Calculated properties

the strontium lanthanum phosphide Sr₃LaP₃ [P2₁3, #198] (for T = 600 K) was studied in r2SCAN+rVV10, where its ω at 50% κ_ph accumulation (100 nm grains) equals 44 cm-1 and its ω at 90% κ_ph accumulation (100 nm grains) equals 118 cm-1.

Within r2SCAN+rVV10, Ba₃Te₂S [P3̄m1, #164] (for T = 600 K) is found to have an ω at 50% κ_ph accumulation (100 nm grains) of 49 cm-1 and an ω at 90% κ_ph accumulation (100 nm grains) of 84 cm-1.

Ba2MgSe3 [Pnma] (at 300 K) was studied in r2SCAN+rVV10, where its ω at 50% κ_ph accumulation (100 nm grains) equals 48 cm-1 and its ω at 90% κ_ph accumulation (100 nm grains) equals 104 cm-1.

ScAlIrO6 [P-31c] (at 600 K) was studied in r2SCAN, where its ω at 50% κ_ph accumulation (100 nm grains) equals 89 cm-1 and its ω at 90% κ_ph accumulation (100 nm grains) equals 251 cm-1.